compound	space group	system	theory	remark	result
wurtzite ZnO	P6_3mc	Os_{Zn}, spin-polarized, total moment 1 μB at charge state +3 and 0 μB at charge state +2	HSE06 hybrid DFT	such values missed their lab check	emission width at 0 K (electron capture at charge +3) 0.45 eV
cubic GaP	-	Ni_{Ga}, spin-polarized, total moment 2 μB at charge state -1 and 1 μB at charge state -2	HSE06 hybrid DFT	such values missed their lab check	emission width at 0 K (electron capture at charge -1) 0.14 eV; emission width at 0 K (hole capture at charge -2) 0.15 eV
monoclinic HfO2	P21/c	N on O's site next to N on O's site, on the O site with 3 Hf neighbours at a mean 2.08 Å and the O site with 3 Hf neighbours at a mean 2.08 Å, net spin 1 μB at charge +3 and 2 μB at charge +2, in a metastable form at charge +3	DD-r2SCAN	it has rearranged away from the named sites; the spin is unsure; the host also self-traps holes; such values missed their lab check	emission width at 0 K (hole capture at charge +2) 0.56 eV
diamond-cubic Ge	Fd-3m	Va_{Ge}-Va_{Ge} pair, spin-polarized, total moment 1 μB at charge state -1 and 2 μB at charge state -2	HSE06 hybrid DFT	the spin is unsure; a lower electronic state was found; less sure for a partly filled level; depends on the cell's size; such values missed their lab check	emission width at 0 K (electron capture at charge -1) 0.04 eV; emission width at 0 K (hole capture at charge -2) 0.03 eV